Simulation summary

hexagonal HfMo₂N₃ (P6₃/mmc) by PBEsol (remark: doubtful: it includes the strain energy of another functional's geometry) → energy relative to the P-3m1 order -4.072 meV/atom
MgZnO2 (R-3m) by PBEsol+D3 → energy relative to the P-3m1 order -4.433 meV/atom
hexagonal Mg₂ZnO₃ (P-6m2) by rigid-ion Morse (force field) → energy relative to the P-3m1 order 0.841 meV/atom
rhombohedral ScInN₂ (R-3m) by PBEsol (remark: doubtful: it includes the strain energy of another functional's geometry) → energy relative to the P-3m1 order 20.06 meV/atom
Cu2AlGaO4 (P-31m) by PBEsol → energy relative to the P-3m1 order -2.747 meV/atom
trigonal WMoTe₄ (P3m1) by MACE-MPA-0 (machine-learned potential) (remark: doubtful: it includes the strain energy of another functional's geometry) → energy relative to the P-3m1 order -0.022 meV/atom
hexagonal HfNbAlC (P-6m2) by PBE (remark: doubtful: it includes the strain energy of another functional's geometry) → energy relative to the P-3m1 order 3.727 meV/atom
trigonal ZrTaAlC (P3m1) by LDA (remark: doubtful) → energy relative to the P-3m1 order -16.09 meV/atom
WMo3N4 (P-6m2) by PBE (remark: doubtful: it includes the strain energy of another functional's geometry) → energy relative to the P-3m1 order -0.146 meV/atom
hexagonal WMo₂N₃ (P6₃/mmc) by r²SCAN (remark: doubtful: it includes the strain energy of another functional's geometry) → energy relative to the P-3m1 order -0.239 meV/atom
ScGaN2 (P3m1) by PBE (remark: doubtful: it includes the strain energy of another functional's geometry) → energy relative to the P-3m1 order 2.906 meV/atom
YInN2 (P3m1) by r²SCAN → energy relative to the P-3m1 order -8.591 meV/atom